Relaxed structures from a DFT study of the etch step (*O)3Si(OSi(CH3)3) + HF(g) + HF(g) → (*O)2SiF(OSi(CH3)3) + *OH + HF(g) (HF breaking the Si-O back bond, with a second HF as the proton's relay) on amorphous SiO2 with 2.1 OSiMe3 and 2.1 OH per nm²

They can include metastable forms, forms that only their symmetry keeps from distorting, and reference structures, such as a clean host or a free molecule. Many lattices were held, and may come from another functional. Learned potentials proposed many of the starting structures, and made any amorphous part.

A slab (9 C, 36 H, 60 O and 32 Si atoms), relaxed in r2SCAN+rVV10 with the first 34 atoms held:
137
Lattice="12.0481 0 0 -0.1842 12.0409 0 0 0 27.5" pbc="T T F"
H 6.495 8.504 6
H 1.397 2.37 6.221
H 5.891 4.253 6.189
H 11.44 11.547 6.235
O 0.269 11.591 6.618
O 0.771 2.226 6.933
O 8.161 3.645 7.092
H 10.633 4.226 7.212
Si 6.606 3.958 7.436
Si 6.571 8.685 7.449
Si 0.771 0.764 7.654
O 7.192 10.182 7.743
H 2.94 4.14 7.884
Si 9.444 3.98 8.027
O 5.941 2.668 8.148
O 7.549 7.546 8.092
O 5.076 8.57 8.086
O 2.237 0.405 8.21
O 6.488 5.182 8.481
O 9.145 0.083 8.704
O 11.695 0.874 8.784
O 9.067 5.368 8.81
O 3.884 10.753 8.875
O 9.703 2.679 8.951
Si 7.654 6.183 8.968
Si 7.948 10.878 9
Si 3.326 0.06 9.347
Si 10.2 1.178 9.301
Si 4.285 9.267 9.312
O 8.806 9.659 9.647
O 2.968 8.441 9.835
O 6.863 11.426 10.101
O 5.329 9.28 10.562
O 2.308 11.819 10.685
Si 3.029 4.287 9.321
O 3.064 5.886 9.423
O 4.477 1.157 9.66
Si 5.366 2.509 9.66
O 4.388 3.736 10.001
O 1.812 3.574 10.123
O 7.346 6.414 10.542
Si 2.863 7.005 10.537
O 6.557 2.618 10.763
O 10.346 1.099 10.909
O 1.391 6.745 11.171
Si 9.176 9.494 11.223
O 10.643 10.066 11.509
Si 1.328 3.292 11.648
O 11.759 3.253 11.553
O 4.127 7.018 11.567
O 9.029 7.974 11.697
Si 7.081 11.507 11.707
O 9.059 3.188 11.757
Si 10.466 2.366 11.926
Si 4.982 8.373 11.908
Si 7.622 2.455 11.968
Si 7.711 7.066 11.975
Si 1.993 0.269 12.139
O 7.95 0.874 12.063
O 8.122 10.35 12.112
O 1.987 1.906 12.211
O 0.294 11.837 12.38
O 6.418 7.933 12.499
O 1.754 4.571 12.585
Si 1.152 6.094 12.638
O 5.811 11.381 12.706
Si 11.358 10.651 12.832
O 4.02 9.226 12.885
O 8.094 6.035 13.15
O 11.688 6.046 13.221
O 2.706 11.552 13.259
O 10.701 1.882 13.446
O 7.087 2.855 13.446
O 0.133 9.399 13.435
O 1.88 7.2 13.595
O 10.275 11.316 13.866
Si 3.337 10.223 13.961
Si 1.066 8.42 14.331
Si 5.865 11.388 14.359
Si 10.23 0.77 14.518
H 7.946 10.53 14.452
H 2.51 3.099 14.664
Si 8.383 6.461 14.716
O 8.67 1.088 14.835
Si 7.298 1.966 14.8
O 6.112 0.87 14.887
Si 11.461 6.174 14.856
O 8.36 8.067 14.889
O 2.249 9.404 14.858
O 7.089 10.467 14.897
O 4.509 10.741 14.94
H 7.539 8.572 14.967
O 9.893 6.028 15.128
O 0.039 7.64 15.327
H 3.277 5.918 15.401
H 1.283 2.189 15.56
H 7.155 4.806 15.611
O 0.209 5.01 15.605
C 2.106 2.903 15.661
O 7.299 5.765 15.683
O 11.064 0.873 15.884
O 7.205 3 16.025
H 1.398 11.394 16.046
H 10.581 9.715 16.101
H 2.899 2.428 16.247
C 2.888 5.76 16.411
Si 1.535 4.483 16.455
H 2.553 6.726 16.8
H 9.229 10.513 16.897
H 3.727 5.431 17.034
C 10.304 10.312 16.972
C 1.066 11.613 17.064
Si 11.28 11.888 17.143
H 9.925 3.027 17.34
H 1.791 0.46 17.403
H 7.973 0.498 17.65
H 9.253 4.642 17.588
Si 7.489 2.937 17.681
H 1.371 10.772 17.694
C 9.202 3.602 17.927
H 10.451 9.681 17.855
H 6.276 0.814 18.018
H 6.243 5.025 18.073
C 7.298 1.16 18.202
H 0.077 3.591 18.236
C 0.976 4.211 18.208
H 5.196 3.613 18.314
C 6.203 4.011 18.478
H 0.737 5.161 18.698
C 11.045 0.661 18.761
H 1.752 3.717 18.8
H 9.979 0.869 18.872
H 11.592 1.596 18.902
H 9.516 3.567 18.975
H 7.506 1.032 19.269
H 6.364 4.072 19.559
H 11.153 12.028 19.575

A slab (9 C, 1 F, 37 H, 60 O and 32 Si atoms), relaxed in r2SCAN+rVV10 with the first 34 atoms held:
139
Lattice="12.0481 0 0 -0.1842 12.0409 0 0 0 27.5" pbc="T T F"
H 6.495 8.504 6
H 1.397 2.37 6.221
H 5.891 4.253 6.189
H 11.44 11.547 6.235
O 0.269 11.591 6.618
O 0.771 2.226 6.933
O 8.161 3.645 7.092
H 10.633 4.226 7.212
Si 6.606 3.958 7.436
Si 6.571 8.685 7.449
Si 0.771 0.764 7.654
O 7.192 10.182 7.743
H 2.94 4.14 7.884
Si 9.444 3.98 8.027
O 5.941 2.668 8.148
O 7.549 7.546 8.092
O 5.076 8.57 8.086
O 2.237 0.405 8.21
O 6.488 5.182 8.481
O 9.145 0.083 8.704
O 11.695 0.874 8.784
O 9.067 5.368 8.81
O 3.884 10.753 8.875
O 9.703 2.679 8.951
Si 7.654 6.183 8.968
Si 7.948 10.878 9
Si 3.326 0.06 9.347
Si 10.2 1.178 9.301
Si 4.285 9.267 9.312
O 8.806 9.659 9.647
O 2.968 8.441 9.835
O 6.863 11.426 10.101
O 5.329 9.28 10.562
O 2.308 11.819 10.685
Si 2.987 4.283 9.336
O 2.897 5.872 9.504
O 4.458 1.173 9.654
Si 5.345 2.524 9.658
O 4.382 3.771 9.975
O 1.813 3.524 10.154
O 7.381 6.431 10.548
Si 2.904 7.028 10.601
O 6.503 2.602 10.795
O 10.27 1.052 10.908
Si 9.199 9.505 11.207
O 11.698 3.156 11.443
O 1.548 6.968 11.445
O 4.27 6.966 11.489
O 10.651 10.115 11.463
O 8.986 3.158 11.748
Si 1.245 3.271 11.655
O 9.098 7.976 11.709
Si 7.065 11.462 11.71
Si 10.395 2.342 11.899
Si 5.038 8.35 11.889
Si 7.561 2.418 12.003
Si 7.757 7.076 11.977
Si 1.993 0.265 12.146
O 7.886 0.837 12.11
O 8.133 10.324 12.104
O 1.947 1.904 12.246
O 11.312 5.913 12.354
H 10.727 6.681 12.354
O 0.307 11.81 12.426
O 6.483 7.962 12.5
O 1.499 4.584 12.608
Si 0.842 6.093 12.614
O 5.8 11.245 12.697
O 3.987 9.123 12.838
Si 11.309 10.667 12.833
O 8.175 6.065 13.151
O 2.739 11.522 13.227
O 10.65 1.893 13.419
O 7.038 2.79 13.493
O -0.049 9.351 13.454
O 10.208 11.333 13.841
Si 3.312 10.149 13.895
O 1.135 6.973 13.958
Si 5.865 11.223 14.35
Si 10.217 0.79 14.508
Si 0.833 8.484 14.492
H 7.953 10.416 14.524
H 4.389 3.491 14.654
O 2.194 9.328 14.727
Si 7.251 1.866 14.832
Si 8.481 6.256 14.754
O 6.123 0.707 14.864
O 8.671 1.088 14.901
H 5.281 5.006 14.89
O 9.867 7.118 14.935
O 7.068 10.267 14.882
O 4.489 10.596 14.907
H 7.071 7.96 15.25
H 1.54 3.82 15.356
C 4.683 4.241 15.396
O 8.76 4.85 15.466
O 7.239 7.032 15.455
H 8.071 4.221 15.736
O 11.149 0.899 15.798
H 3.771 4.72 15.758
O -0.019 8.341 15.856
O 7.043 2.828 16.108
Si 10.901 7.209 16.184
H 0.326 2.959 16.298
H 2.592 6.605 16.288
C 1.218 3.588 16.377
O 11.587 5.812 16.506
H 9.888 10.162 16.462
H 0.969 10.769 16.661
H 2.01 2.998 16.847
Si 5.642 3.481 16.794
H 4.302 1.395 16.89
H 8.765 11.28 17.246
Si 11.252 0.137 17.279
H 1.659 0.293 17.316
Si 0.83 5.148 17.303
C 2.247 6.361 17.297
C 9.77 10.848 17.305
C 0.75 11.521 17.424
H 6.747 5.571 17.527
F 10.118 7.717 17.462
C 4.715 2.096 17.621
H 3.105 5.961 17.849
H 1.957 7.297 17.786
C 6.242 4.735 18.019
H 3.888 2.488 18.223
H 9.819 10.243 18.214
H 5.37 1.533 18.293
H 10 1.962 18.385
H 0.917 11.054 18.4
C 10.923 1.41 18.591
H 5.405 5.148 18.592
H 11.74 2.132 18.651
H 6.938 4.282 18.732
H 11.401 4.33 19.121
C 0.307 4.86 19.067
H 10.822 0.941 19.575
H 1.048 4.277 19.624
H 0.184 5.817 19.583

A slab (9 C, 1 F, 37 H, 60 O and 32 Si atoms), relaxed in r2SCAN+rVV10 with the first 34 atoms held:
139
Lattice="12.0481 0 0 -0.1842 12.0409 0 0 0 27.5" pbc="T T F"
H 6.495 8.504 6
H 1.397 2.37 6.221
H 5.891 4.253 6.189
H 11.44 11.547 6.235
O 0.269 11.591 6.618
O 0.771 2.226 6.933
O 8.161 3.645 7.092
H 10.633 4.226 7.212
Si 6.606 3.958 7.436
Si 6.571 8.685 7.449
Si 0.771 0.764 7.654
O 7.192 10.182 7.743
H 2.94 4.14 7.884
Si 9.444 3.98 8.027
O 5.941 2.668 8.148
O 7.549 7.546 8.092
O 5.076 8.57 8.086
O 2.237 0.405 8.21
O 6.488 5.182 8.481
O 9.145 0.083 8.704
O 11.695 0.874 8.784
O 9.067 5.368 8.81
O 3.884 10.753 8.875
O 9.703 2.679 8.951
Si 7.654 6.183 8.968
Si 7.948 10.878 9
Si 3.326 0.06 9.347
Si 10.2 1.178 9.301
Si 4.285 9.267 9.312
O 8.806 9.659 9.647
O 2.968 8.441 9.835
O 6.863 11.426 10.101
O 5.329 9.28 10.562
O 2.308 11.819 10.685
Si 2.983 4.28 9.336
O 2.905 5.87 9.497
O 4.464 1.169 9.657
Si 5.349 2.523 9.66
O 4.371 3.759 9.982
O 1.794 3.528 10.15
O 7.377 6.413 10.549
Si 2.897 7.025 10.597
O 6.518 2.618 10.789
O 10.307 1.065 10.908
Si 9.196 9.5 11.209
O 1.528 6.937 11.423
O 11.689 3.225 11.508
O 4.254 6.969 11.495
O 10.649 10.112 11.459
Si 1.265 3.275 11.667
O 9.069 7.983 11.691
Si 7.072 11.47 11.708
O 9.011 3.161 11.772
Si 10.413 2.327 11.925
Si 5.034 8.349 11.89
Si 7.571 2.426 12.001
H 10.937 5.296 11.979
Si 7.757 7.074 11.977
Si 1.987 0.254 12.145
O 7.907 0.847 12.087
O 8.138 10.337 12.106
O 1.937 1.896 12.241
O 0.298 11.811 12.415
O 11.329 5.984 12.525
O 6.474 7.952 12.5
O 1.572 4.578 12.611
Si 0.884 6.081 12.641
O 5.804 11.27 12.692
O 3.988 9.133 12.839
Si 11.315 10.652 12.826
O 8.168 6.058 13.15
O 2.731 11.52 13.23
O 10.679 1.864 13.435
O -0.011 9.356 13.441
O 7.041 2.786 13.489
O 10.215 11.31 13.842
Si 3.313 10.151 13.903
O 1.195 6.981 13.957
Si 5.868 11.23 14.346
Si 10.22 0.758 14.52
Si 0.849 8.484 14.489
H 7.935 10.362 14.452
H 4.382 3.457 14.676
O 2.205 9.333 14.747
Si 7.258 1.865 14.831
Si 8.46 6.255 14.755
O 6.127 0.71 14.871
O 8.674 1.082 14.884
H 5.264 4.981 14.899
O 7.067 10.266 14.865
O 4.492 10.609 14.906
O 9.797 7.169 14.992
H 7.009 7.908 15.273
H 1.544 3.756 15.383
C 4.677 4.212 15.412
O 8.773 4.842 15.445
O 7.174 6.973 15.445
H 8.09 4.214 15.732
O 11.131 0.851 15.827
H 3.765 4.684 15.782
O -0.022 8.332 15.838
O 7.06 2.827 16.108
Si 10.895 7.205 16.179
H 0.311 2.903 16.309
H 2.579 6.561 16.348
C 1.195 3.54 16.399
O 11.584 5.79 16.42
H 9.786 10.132 16.44
Si 5.655 3.464 16.803
H 0.875 10.678 16.755
H 4.339 1.364 16.905
H 1.978 2.965 16.902
H 8.663 11.26 17.21
Si 11.166 0.079 17.309
Si 0.773 5.113 17.288
C 2.206 6.308 17.344
C 9.66 10.813 17.287
H 1.575 0.183 17.448
H 6.753 5.558 17.532
F 10.198 7.688 17.517
C 0.642 11.427 17.516
C 4.751 2.066 17.634
H 1.912 7.241 17.836
H 3.043 5.89 17.913
C 6.248 4.723 18.026
H 3.927 2.446 18.246
H 9.681 10.198 18.191
H 5.421 1.508 18.296
H 9.894 1.902 18.402
H 0.756 10.944 18.492
C 10.82 1.355 18.612
H 5.408 5.138 18.592
H 11.633 2.082 18.673
H 6.941 4.275 18.745
H 11.242 4.31 19.02
C 0.151 4.837 19.021
H -0.002 5.798 19.524
H 10.719 0.889 19.598
H 0.856 4.257 19.625

A slab (9 C, 1 F, 37 H, 60 O and 32 Si atoms), relaxed in r2SCAN+rVV10 with the first 34 atoms held:
139
Lattice="12.0481 0 0 -0.1842 12.0409 0 0 0 27.5" pbc="T T F"
H 6.495 8.504 6
H 1.397 2.37 6.221
H 5.891 4.253 6.189
H 11.44 11.547 6.235
O 0.269 11.591 6.618
O 0.771 2.226 6.933
O 8.161 3.645 7.092
H 10.633 4.226 7.212
Si 6.606 3.958 7.436
Si 6.571 8.685 7.449
Si 0.771 0.764 7.654
O 7.192 10.182 7.743
H 2.94 4.14 7.884
Si 9.444 3.98 8.027
O 5.941 2.668 8.148
O 7.549 7.546 8.092
O 5.076 8.57 8.086
O 2.237 0.405 8.21
O 6.488 5.182 8.481
O 9.145 0.083 8.704
O 11.695 0.874 8.784
O 9.067 5.368 8.81
O 3.884 10.753 8.875
O 9.703 2.679 8.951
Si 7.654 6.183 8.968
Si 7.948 10.878 9
Si 3.326 0.06 9.347
Si 10.2 1.178 9.301
Si 4.285 9.267 9.312
O 8.806 9.659 9.647
O 2.968 8.441 9.835
O 6.863 11.426 10.101
O 5.329 9.28 10.562
O 2.308 11.819 10.685
Si 2.99 4.284 9.335
O 2.914 5.875 9.497
O 4.46 1.171 9.654
Si 5.349 2.523 9.661
O 4.38 3.767 9.977
O 1.809 3.539 10.159
O 7.362 6.45 10.535
Si 2.91 7.027 10.596
O 6.503 2.609 10.802
O 10.271 1.05 10.908
Si 9.191 9.507 11.21
O 11.689 3.162 11.445
O 1.545 6.957 11.428
O 4.267 6.972 11.495
O 10.649 10.103 11.468
Si 1.236 3.27 11.655
O 9.091 7.976 11.714
Si 7.058 11.467 11.712
O 8.986 3.152 11.757
Si 10.392 2.336 11.905
Si 5.038 8.356 11.896
Si 7.554 2.427 12.021
Si 7.749 7.075 11.967
Si 1.989 0.262 12.144
O 7.874 0.843 12.116
O 8.126 10.326 12.104
O 1.935 1.902 12.244
H 10.764 6.727 12.236
O 11.312 5.943 12.374
O 0.305 11.799 12.419
O 6.479 7.946 12.517
O 1.487 4.578 12.619
Si 0.852 6.093 12.609
O 5.788 11.241 12.689
O 3.986 9.125 12.849
Si 11.309 10.659 12.834
O 8.177 5.999 13.072
O 2.73 11.522 13.229
O 10.675 1.872 13.417
O 7.04 2.821 13.506
O -0.048 9.338 13.454
Si 3.315 10.158 13.904
O 10.217 11.32 13.851
O 1.169 6.967 13.953
Si 5.862 11.258 14.347
Si 10.205 0.781 14.505
Si 0.845 8.474 14.483
H 7.943 10.435 14.51
Si 8.686 5.897 14.611
O 2.193 9.333 14.738
O 6.108 0.749 14.825
O 9.305 4.424 14.849
O 8.662 1.08 14.874
Si 7.258 1.9 14.854
O 9.82 7.053 14.924
O 7.065 10.325 14.895
O 4.485 10.623 14.91
H 4.205 3.413 14.989
H 5.238 4.851 15.071
H 10.112 4.406 15.379
H 1.557 3.782 15.53
O 7.427 6.139 15.61
H 7.025 7.014 15.601
C 4.64 4.156 15.667
O 11.121 0.893 15.815
O -0.03 8.291 15.836
H 3.816 4.713 16.116
O 7.066 2.766 16.18
Si 10.868 7.19 16.153
H 0.34 2.871 16.425
H 2.478 6.578 16.444
C 1.184 3.557 16.535
O 11.486 5.74 16.46
H 9.783 10.16 16.45
H 0.856 10.74 16.791
H 4.398 1.222 16.948
Si 5.704 3.335 16.955
H 1.98 3.028 17.067
H 8.637 11.294 17.171
Si 11.13 0.134 17.302
C 9.636 10.858 17.28
Si 0.689 5.126 17.389
C 2.078 6.365 17.44
F 10.112 7.709 17.441
H 1.539 0.247 17.488
C 0.607 11.491 17.546
C 4.815 1.88 17.716
H 6.913 5.278 17.86
H 1.757 7.313 17.883
H 2.903 5.982 18.051
H 9.644 10.265 18.199
H 5.497 1.285 18.331
H 9.831 1.968 18.329
C 6.287 4.491 18.285
H 3.995 2.21 18.364
H 0.704 11.013 18.527
C 10.741 1.417 18.589
H 11.558 2.135 18.693
H 5.444 4.964 18.799
H 6.871 3.953 19.037
H 11.111 4.34 19.091
C 0.007 4.89 19.104
H 10.583 0.954 19.568
H 11.863 5.864 19.566
H 0.702 4.348 19.753

A slab (9 C, 1 F, 37 H, 60 O and 32 Si atoms), relaxed in r2SCAN+rVV10 with the first 34 atoms held:
139
Lattice="12.0481 0 0 -0.1842 12.0409 0 0 0 27.5" pbc="T T F"
H 6.495 8.504 6
H 1.397 2.37 6.221
H 5.891 4.253 6.189
H 11.44 11.547 6.235
O 0.269 11.591 6.618
O 0.771 2.226 6.933
O 8.161 3.645 7.092
H 10.633 4.226 7.212
Si 6.606 3.958 7.436
Si 6.571 8.685 7.449
Si 0.771 0.764 7.654
O 7.192 10.182 7.743
H 2.94 4.14 7.884
Si 9.444 3.98 8.027
O 5.941 2.668 8.148
O 7.549 7.546 8.092
O 5.076 8.57 8.086
O 2.237 0.405 8.21
O 6.488 5.182 8.481
O 9.145 0.083 8.704
O 11.695 0.874 8.784
O 9.067 5.368 8.81
O 3.884 10.753 8.875
O 9.703 2.679 8.951
Si 7.654 6.183 8.968
Si 7.948 10.878 9
Si 3.326 0.06 9.347
Si 10.2 1.178 9.301
Si 4.285 9.267 9.312
O 8.806 9.659 9.647
O 2.968 8.441 9.835
O 6.863 11.426 10.101
O 5.329 9.28 10.562
O 2.308 11.819 10.685
Si 2.969 4.286 9.342
O 2.853 5.87 9.555
O 4.46 1.175 9.659
Si 5.345 2.531 9.659
O 4.365 3.768 9.978
O 1.785 3.511 10.141
O 7.247 6.489 10.49
Si 2.825 7.047 10.631
O 6.518 2.634 10.785
O 10.346 1.089 10.913
Si 9.222 9.446 11.216
O 1.421 6.951 11.446
O 11.68 3.302 11.546
O 4.157 7.013 11.574
O 10.72 9.913 11.578
Si 1.248 3.309 11.661
O 8.993 7.926 11.702
Si 7.121 11.462 11.709
O 9.018 3.158 11.8
Si 10.435 2.354 11.94
Si 7.628 7.081 11.933
Si 4.98 8.392 11.896
Si 7.571 2.441 11.998
O 7.903 0.863 12.087
O 8.216 10.357 12.082
Si 2.019 0.255 12.156
O 1.811 1.877 12.22
O 6.415 8.011 12.527
O 1.686 4.608 12.586
O 0.479 11.524 12.56
O 5.892 11.211 12.73
Si 1.029 6.116 12.784
O 3.949 9.251 12.774
O 7.815 5.873 12.965
Si 11.352 10.493 12.96
O 11.499 5.864 13.113
O 2.972 11.776 13.191
O 10.747 1.844 13.44
O 7.031 2.82 13.484
O 11.863 9.196 13.809
Si 3.421 10.348 13.827
O 10.252 11.314 13.834
O 1.514 7.096 14.009
Si 5.991 11.227 14.38
Si 10.236 0.742 14.514
Si 8.191 5.948 14.543
H 2.663 2.698 14.571
Si 11.051 5.405 14.617
Si 1.056 8.537 14.643
O 2.201 9.67 14.595
O 9.503 4.976 14.7
H 7.484 9.542 14.686
Si 7.278 1.899 14.812
O 8.512 7.528 14.839
O 6.192 0.714 14.882
O 8.718 1.168 14.872
O 4.593 10.61 14.899
O 7.269 10.444 14.965
H 1.415 1.626 15.231
O 0.011 4.318 15.19
H 9.279 7.742 15.382
C 2.121 2.423 15.48
H 3.05 5.49 15.51
O 6.999 5.499 15.515
F 11.107 6.717 15.531
H 6.865 4.54 15.634
O 11.071 0.77 15.894
H 10.55 9.653 15.905
O 7.033 2.872 16.072
H 2.855 2.015 16.184
Si 1.264 3.899 16.213
O 0.789 8.358 16.236
C 2.466 5.298 16.414
H 1.391 11.219 16.428
H 1.966 6.227 16.699
H 1.174 9.078 16.744
H 9.116 10.359 16.663
C 10.184 10.156 16.801
H 3.173 5.038 17.21
Si 11.099 11.738 17.155
C 0.891 11.51 17.356
H 7.565 0.253 17.581
H 10.297 9.465 17.643
H 1.532 0.409 17.68
Si 7.093 2.695 17.737
H 11.776 2.732 17.73
H 9.538 2.892 17.65
H 5.853 0.568 17.849
C 0.484 3.509 17.853
H 8.785 4.442 18.031
C 6.861 0.89 18.127
H 4.732 3.312 18.106
H 5.768 4.748 18.061
H 1.11 10.767 18.132
C 8.748 3.367 18.237
H -0.006 4.391 18.277
C 5.7 3.716 18.416
H 1.225 3.156 18.578
H 9.544 0.598 18.693
C 10.611 0.378 18.753
H 11.125 1.276 19.101
H 6.993 0.694 19.196
H 8.974 3.215 19.296
H 5.721 3.734 19.51
H 10.554 11.648 19.522
